transition-state theory on r²SCAN+rVV10 run on a-Si₃N₄ surface bearing 4.3 NH₂ groups and 4.3 NH groups per nm², reaction N-H* + WOCl4 → N-WCl4(OH)*, in-plane cell area 1.16 nm², pressure of the gas 10 Pa (remark: this method missed its lab check on sticking probabilities; includes a surface proton's move; its edge-sharing tetrahedra may be unusually reactive; one patch of a glass that a learned potential made; other bonds change too; the product can fall back, so it assumes a further step that takes 1 s; the slab has a lower form) finished: log10 of the site-normalized net reaction rate in s⁻¹ at 150 °C, with competing channels neglected = -4.6, log10 of the site-normalized net reaction rate in s⁻¹ at 250 °C, with competing channels neglected = -3.7, log10 of the site-normalized net reaction rate in s⁻¹ at 350 °C, with competing channels neglected = -3.2, log10 of the site-normalized net reaction rate in s⁻¹ at 450 °C, with competing channels neglected = -4.1